{"formula": "Hf₂Co₃Ga", "sg": "R3̄m", "xc": "MACE-MPA-0 (machine-learned potential)", "remark": "without LO-TO splitting", "highest zone-center phonon frequency [cm-1]": 290}